First-principles data

* InGaZnO₄ in a low-density amorphous state at 5.53 g/cm³, O atom (bonded to 2 In and 2 Zn; 3.26 Å from the defect) at an O vacancy (charge 0; the missing O was bonded to 2 In and 2 Ga; nearest metals Ga at 1.7 Å, In at 1.8 Å, In at 2.4 Å, Ga at 2.5 Å and In at 3.3 Å): HSE06 on r2SCAN geometries (remark: such values missed their lab check; a learned potential made the glass) quadrupole coupling C_Q of ¹⁷O 2.97 MHz
* amorphous In-Ga oxide (In:Ga = 1:5), O atom (bonded to 1 In and 2 Ga; 3.10 Å from the defect) at an O vacancy holding one H (charge +1; as H on metal; the missing O was bonded to 3 Ga; nearest metals Ga at 1.8 Å, Ga at 2.2 Å, Ga at 2.3 Å, Ga at 2.8 Å and Ga at 3.4 Å): LAK on r2SCAN geometries (remark: such values missed their lab check; a learned potential made the glass) quadrupole coupling C_Q of ¹⁷O 4.86 MHz
* amorphous Ga₂O₃ (a-Ga₂O₃), O atom (bonded to 3 Ga at 1.85 to 1.98 Å) (the higher in coupling of 2 such), defect-free, quenched sample 4: r2SCAN with semicore states (remark: such values missed their lab check; a learned potential made the glass) quadrupole coupling C_Q of ¹⁷O 6.71 MHz
* amorphous In-Ga oxide (In:Ga = 1:1), O atom (bonded to 2 In and 1 Ga at 1.80 to 2.13 Å), defect-free, quenched sample 4: HSE06 on r2SCAN geometries (remark: such values missed their lab check; a learned potential made the glass) quadrupole coupling C_Q of ¹⁷O 5.79 MHz
* amorphous In-Ga-Zn-O (In:Ga:Zn = 3:1:2), O atom (bonded to 3 In and 1 Zn; 2.92 Å from the defect) at an O vacancy holding two H (charge 0; as two H on metals; the missing O was bonded to 2 In and 1 Ga; nearest metals In at 1.8 Å, Ga at 2.1 Å, In at 2.4 Å, Ga at 3.1 Å and Zn at 3.4 Å): DFT-r2SCAN (remark: such values missed their lab check; a learned potential made the glass; includes a lasting rearrangement of the glass) quadrupole coupling C_Q of ¹⁷O 3.14 MHz, field-gradient asymmetry η 0.69
* amorphous In-Ga-Zn-O (In:Ga:Zn = 2:1:1), O atom (bonded to 2 In and 1 Zn; 3.73 Å from the defect) at an O vacancy (charge 0; the missing O was bonded to 1 In, 1 Ga and 1 Zn; nearest metals Ga at 1.4 Å, In at 1.8 Å, Zn at 2.0 Å, In at 3.6 Å and In at 3.8 Å): LAK on r2SCAN geometries (remark: such values missed their lab check; a learned potential made the glass) quadrupole coupling C_Q of ¹⁷O 4.49 MHz
* non-crystalline In-Ga oxide of metal composition In:Ga = 3:1, O atom (bonded to 3 In and 1 Ga at 2.00 to 2.18 Å), defect-free, quenched sample 1: DFT-r2SCAN (remark: such values missed their lab check; a learned potential made the glass) quadrupole coupling C_Q of ¹⁷O -1.65 MHz, field-gradient asymmetry η 0.77
* amorphous In-Ga-Zn oxide (In:Ga:Zn = 1:3:2), O atom (bonded to 1 Ga and 2 Zn; 2.44 Å from the defect) at interstitial H (charge -1; as H on metal; nearest metals Ga at 1.5 Å, Zn at 2.5 Å, In at 2.5 Å, Ga at 3.0 Å and Zn at 3.4 Å): DFT-r2SCAN (remark: such values missed their lab check; a learned potential made the glass; usually not the lowest form at this charge) quadrupole coupling C_Q of ¹⁷O 6.73 MHz, field-gradient asymmetry η 0.31
* amorphous In-Ga-Zn-O (In:Ga:Zn = 1:1:2), O atom (bonded to 1 In, 1 Ga and 1 Zn; 3.01 Å from the defect) at an O vacancy (charge 0; the missing O was bonded to 1 In, 1 Ga and 2 Zn; nearest metals Zn at 1.6 Å, Zn at 1.7 Å, In at 2.1 Å, Ga at 2.9 Å and Ga at 3.7 Å): LAK on r2SCAN geometries (remark: such values missed their lab check; a learned potential made the glass; includes a lasting rearrangement of the glass) quadrupole coupling C_Q of ¹⁷O 4.02 MHz